nitrided SiO2 on the (11-20) face of 4H-SiC, Si atom (bonded to 1 H at 1.78 Å and 4 C at 1.89 to 1.95 Å; bonded to the added H; 6.8 Å into the 4H-SiC from the interface) at interstitial H (charge -1; 6.8 Å into the 4H-SiC from the interface) in a stack / PBEsol ΔSCF on HSE06 geometries (remark: atoms' shifts narrowly missed their lab check; one small model of the interface; the frozen core made Si's shifts 12% too large in test molecules) / defect-induced shift in the Si 2p binding energy of the same atom: -0.53 eV / Si 2p core-level shift in the initial-state approximation, with respect to the same atom in the absence of the defect: -0.47 eV / final-state contribution to the Si 2p core-level shift relative to the same atom without the defect: -0.06 eV